Calculated properties

Q: What does HSE06 on r2SCAN geometries give for an O atom (neighbours In at 2.12 Å (which has 5 O), In at 2.14 Å (5 O), Zn at 2.14 Å (5 O), In at 2.23 Å (6 O); 3.18 Å from the defect) at an O vacancy (charge +1; the missing O was bonded to 1 In, 2 Ga and 1 Zn; nearest metals Ga at 1.8 Å, In at 1.9 Å, Ga at 2.5 Å, Zn at 2.6 Å and Ga at 3.8 Å) in amorphous phase of In-Ga-Zn-O with 1:2:1 cation stoichiometry (remark: a learned potential made the glass; this form is never the stable one in HSE06)?
A: The net s spin on the atom (in its PAW sphere) is 0.003 electrons and the net p spin on the atom (in its PAW sphere) is 0.047 electrons.

Q: What does PBEsol on r2SCAN geometries give for substitutional Au on the W site in amorphous W4N (mean over sites) (remark: not checked against measurements; a learned potential made the glass)?
A: The substitution energy (against bulk Au and bulk W) is 0.88 eV.

Q: What does HSE06 hybrid DFT give for V_Si near the HfO2/Si(001) interface (0.3 Å into the Si from interface 1, the upper (001) face of Si against HfO2, at a site bonded to 2 O + 2 Si) (remark: one site in one model; one charge is only metastable; includes a wider rearrangement of the stack; not converged with the cell's size; this method missed its lab check; includes rebonding)?
A: The mass-weighted displacement ΔQ between the charge states (0/-1) is 15.5 amu^½ Å.

Q: What does r2SCAN+rVV10 give for a neutral Ga atom on In's site in clean InN(0001) 2x2, In adatom model (1.30 nm² cell) (remark: its electronic state is in doubt)?
A: The Bader charge of the Ga atom (in an adatom's place) is -0.05 e, the Bader charge of the Ga atom (in the top atomic layer (a threefold site)) is 1.54 e and the Bader charge of the Ga atom (in the third atomic layer) is 1.66 e.

Task: estimate the DFT (PBEsol) result for F segregated to the Ir(111)/Ru(0001) coherent interface (one solute atom per 0.77 nm², matched at 1:1 surface cells, rotated by 0°, Ru strained by 0.5% and 0.5%) (remark: the same calculation in r2SCAN missed its lab check; an idealized interface, with no sites tried inside the Ru; the conductor would break within itself first).
Answer: Rice-Wang change in the work of separation per solute atom (negative if embrittling) (solute on the Ir fracture surface) -4.18 eV

Q: What does r2SCAN+rVV10 give for WF6 adsorbed on bare monoclinic HfO2(-111) (coverage 0.76 per nm², intact) (remark: not checked against measurements; at best metastable, as a reacted form is lower in r2SCAN+rVV10)?
A: The adsorption energy (negative if bound) is -2.70 eV.

Q: What does r2SCAN+rVV10 on rescaled rev-vdW-DF2 geometries give for atomic hydrogen incorporated interstitially just below the (110)-oriented Mo surface (the most weakly bound atom of an adsorbed layer of 10.7 H atoms/nm² (6 per cell), with the others left on the surface, most stable site 2.15 to 4.3 Å deep) (remark: the same calculation in rev-vdW-DF2 missed its lab check on pure metals)?
A: The energy relative to H on the surface is 1.30 eV.

Task: estimate the r2SCAN meta-GGA result for a-In-Ga-Zn-O (In:Ga:Zn = 5:1:6) containing an H_i defect (charge -1, as a hydroxyl whose O is bonded to In at 2.24 Å, In at 2.25 Å, In at 2.43 Å, with the next O 2.51 Å from H) (remark: a learned potential made the glass; this method's wavenumbers just missed their lab check).
Answer: harmonic O-H stretch wavenumber 3641 cm-1, O-H bond length 0.969 Å and Bader charge of H 0.55 e

Q: What does ωB97X-D3(BJ) give for gaseous NbBr (name: niobium monobromide)?
A: The zero-point energy is 0.018 eV and the harmonic wavenumber is 286 cm-1.

Task: estimate the r2SCAN-D4/SMD//B3LYP-D4 with no outer waters result for ligand exchange between [SiO2(OH)2]²⁻ and C6H5NO2 in water (yielding [SiO2(C6H4NO2)(OH)]²⁻ + H2O) (ligand, in any protonation state: picolinate) (remark: not checked against measurements, and ωB97M-V/SMD's mean absolute error on binding constants is 8.1 log units).
Answer: log10 of the equilibrium constant at 25 °C -3.7

Q: What does r2SCAN-D4//PBE0-D3(BJ) give for the gas-phase reaction MoF6 + NH3 → MoF5(NH2) + HF (remark: not checked against measurements)?
A: The reaction enthalpy at 298 K is 39.5 kJ/mol.

Task: estimate the transition-state theory on rev-vdW-DF2//r2SCAN+rVV10 result for RuO4 adsorbed on a full inhibitor layer of acetylacetone (enol) (bound by Hacac + NH2* → C5H7O2* + NH3; 3.4 per nm²), less one molecule per cell, on a-Si3N4 with an areal density of 4.3 per nm² for NH2 and 4.3 per nm² for NH (1.16 nm² cell) (remark: not checked against measurements; one patch of a glass that a learned potential made; the slab has a lower form; with estimated vibrations).
Answer: Arrhenius activation energy of molecular desorption (250 °C) 0.37 eV, log10 of the rate constant of molecular desorption in s⁻¹ (150 °C) 11.0, log10 of the rate constant of molecular desorption in s⁻¹ (250 °C) 11.9 and log10 of the rate constant of molecular desorption in s⁻¹ (350 °C) 12.4

Q: What does LAK on r2SCAN geometries give for a Zn atom (neighbours O at 1.96, 2.01, 2.07, 2.15 and 2.16 Å; nearest metal Ga at 2.71 Å; 2.9 Å from the defect) at interstitial H (charge +1; as a hydroxyl; nearest metals In at 2.6 Å, Zn at 2.6 Å, In at 2.6 Å, Ga at 2.7 Å and Zn at 2.9 Å) in amorphous InGaZnO4 (cooled at 3 K/ps) (remark: such values missed their lab check; a learned potential made the glass; includes a lasting rearrangement of the glass)?
A: The quadrupole coupling C_Q of ⁶⁷Zn is 28.4 MHz and the field-gradient asymmetry η is 0.26.

Q: What does PBE0-D3(BJ)//ωB97X-D3(BJ) give for the reaction PCl2(SH)(g) → PCl2(g) + SH(g) (remark: not checked against measurements)?
A: The bond dissociation energy at 0 K is 2.61 eV.

Q: What does r2SCAN+rVV10 on rescaled PBEsol geometries give for an A-step kink (close-packed edge, square microfacet) on (111) terraces of Cu (space group Fm-3m, No. 225) (unreconstructed, from the vicinal (9 7 13) surface with kinks 6.3 Å apart and terraces 8.5 Å wide) (remark: this method missed its lab check)?
A: The kink formation energy is 146 meV, the mean distance between thermal kinks (estimated at 25 °C for independent kinks) is 38 nm, the mean distance between thermal kinks (estimated at 200 °C for independent kinks) is 4.8 nm and the mean distance between thermal kinks (estimated at 400 °C for independent kinks) is 1.8 nm.

Task: estimate the HSE06 ΔSCF on r2SCAN+rVV10 geometries result for a Zn atom (in C2H5Zn; bonded to C, and to 2 O of the surface) of the adsorbed product of the step O-H* + ZnEt2 → O-ZnEt* + C2H6 on (001)-oriented anatase TiO2 after surface hydroxylation (4.7 × 10¹⁴ terminal OH groups/cm²) (coverage 0.78 per nm²) (remark: its lab check passed, but had no case like this; the real surface's full reconstruction is left out; its calibration, in a metal, may not carry over; the product may have lower forms).
Answer: core-level Zn 2p3/2 binding energy (from the vacuum level of the adsorbate-free surface, calibrated to one measured line) 1027.44 eV